Task: estimate the BEEF-vdW result for a neutral V(B) center (site 1 of 3) in orthorhombic Ta2NbMoB4 (space group No. 38) (24 atoms per supercell, pure elements as reference) (remark: doubtful: it includes the strain energy of another functional's geometry).
Answer: formation energy E_f 2.26 eV

Task: estimate the MACE-MPA-0 (machine-learned potential) result for a neutral V(C) center in trigonal Nb2MoCN2 (space group No. 156) (24 atoms per supercell, pure elements as reference).
Answer: formation energy E_f 0.85 eV

Task: estimate the HSE06 result for a neutral In(Sr) center in tetragonal SrPt2ZnIn (space group No. 119) (25 atoms per supercell, pure elements as reference) (remark: doubtful: it includes the strain energy of another functional's geometry).
Answer: formation energy E_f 1.78 eV

Task: estimate the r2SCAN result for a neutral Ta vacancy (site 1 of 3) in Ti5Ta3C4 (space group Cm) (24-atom cell, from the pure elements).
Answer: formation energy E_f 4.12 eV

Task: estimate the PBEsol result for a neutral O vacancy in YRuPO (space group P4/nmm) (32-atom cell, from the pure elements).
Answer: formation energy E_f 5.26 eV

Q: What does PBEsol give for a neutral V(Au) center (next to 2 Ag, 2 Au and 8 Pd) in triclinic Pd4Au2Ag (space group No. 1) (28 atoms per supercell, pure elements as reference)?
A: The formation energy E_f is 1.65 eV.

Task: estimate the r2SCAN result for a neutral V(Pd) center in monoclinic La2Pd6BSn (space group No. 12) (30 atoms per supercell, pure elements as reference).
Answer: formation energy E_f 1.48 eV

Q: What does r2SCAN+SOC give for a neutral Ir(W) center in orthorhombic NbWIr2 (space group No. 47) (32 atoms per supercell, pure elements as reference) (remark: doubtful: it includes the strain energy of another functional's geometry)?
A: The formation energy E_f is -0.26 eV.

Task: estimate the r2SCAN result for a neutral Sb-on-As antisite (site 5 of 6) in In8PAs6Sb (space group Cm) (32-atom cell, from the pure elements).
Answer: formation energy E_f 0.45 eV

Task: estimate the PBEsol result for a neutral V(La) center in tetragonal La2Ni4AgP3 (space group No. 115) (30 atoms per supercell, pure elements as reference).
Answer: formation energy E_f 4.45 eV

Q: What does HSE06 give for a neutral V(Y) center in trigonal Y3NiIn5 (space group No. 157) (27 atoms per supercell, pure elements as reference) (remark: doubtful: it includes the strain energy of another functional's geometry)?
A: The formation energy E_f is 3.23 eV.

Task: estimate the r2SCAN result for a neutral V(Se) center in monoclinic Y6Te3Se2 (space group No. 12) (33 atoms per supercell, pure elements as reference).
Answer: formation energy E_f 4.63 eV

Q: What does PET-OMAD-S (machine-learned potential) give for a neutral C vacancy (next to 2 Nb and 4 V) in V2TaNb2C5 (space group C2/m) (30-atom cell, from the pure elements)?
A: The formation energy E_f is -0.57 eV.

Task: estimate the r2SCAN result for a neutral V(As) center (next to 6 Nb) in monoclinic TaNb7As2P6 (space group No. 8) (32 atoms per supercell, pure elements as reference).
Answer: formation energy E_f 3.87 eV

Task: estimate the PET-MAD-S 1.6 (machine-learned potential) result for a neutral V(Pd) center (next to 1 Al, 7 Au and 5 Pd) in orthorhombic Pd6Au5Al (space group No. 71) (24 atoms per supercell, pure elements as reference) (remark: doubtful: it relaxed to a cell whose proportions differ from the given one's by over 8%).
Answer: formation energy E_f 1.09 eV

Task: estimate the PET-OMat-S (machine-learned potential) result for a neutral Ta vacancy in Ta4CoSi (space group I422) (24-atom cell, from the pure elements).
Answer: formation energy E_f 3.45 eV

Task: estimate the r2SCAN+rVV10 result for a neutral Zr(Si) center (site 2 of 3) in tetragonal Zr2PtNi3Si4 (space group No. 115) (40 atoms per supercell, pure elements as reference) (remark: doubtful: it includes the strain energy of another functional's geometry).
Answer: formation energy E_f 2.15 eV

Q: What does r2SCAN give for a neutral O interstitial in Zn2In3AlO8 (space group R-3m) (28-atom cell, from the pure elements)?
A: The formation energy E_f is 1.71 eV.

Task: estimate the r2SCAN result for a neutral Sb(P) center (next to 4 In) in tetragonal In4GaP3Sb2 (space group No. 119) (30 atoms per supercell, pure elements as reference).
Answer: formation energy E_f 0.31 eV

Task: estimate the PBEsol result for a neutral V(N) center (site 2 of 3) in monoclinic Ga6N3P2As (space group No. 6) (24 atoms per supercell, pure elements as reference).
Answer: formation energy E_f 2.18 eV

Q: What does r2SCAN+SOC give for a neutral Ca-on-Pd antisite (site 1 of 4) in BaCa3Pd8 (space group P3m1) (36-atom cell, from the pure elements)?
A: The formation energy E_f is 0.69 eV.

Task: estimate the HSE06 result for a neutral Sr(i) center in rhombohedral Sr4SnO6 (space group No. 167) (44 atoms per supercell, pure elements as reference) (remark: doubtful: it includes the strain energy of another functional's geometry).
Answer: formation energy E_f 4.25 eV

Task: estimate the HSE06 result for a neutral Al(Ga) center (site 1 of 4) in orthorhombic Ga4Al3As7 (space group No. 44) (28 atoms per supercell, pure elements as reference) (remark: doubtful: it includes the strain energy of another functional's geometry).
Answer: formation energy E_f -0.34 eV

Q: What does rev-vdW-DF2 give for a neutral V(Al) center (next to 4 Sb) in orthorhombic Ga2Al3As3Sb2 (space group No. 44) (30 atoms per supercell, pure elements as reference) (remark: doubtful: it includes the strain energy of another functional's geometry)?
A: The formation energy E_f is 1.61 eV.